Simulation summary

r2SCAN gives MgNb2O4 (P-31m) a magnetic moment of 0.00 μB per atom.
r2SCAN+U gives MgTi5O10 (P2_1) an atomic volume of 11.6 A^3/atom.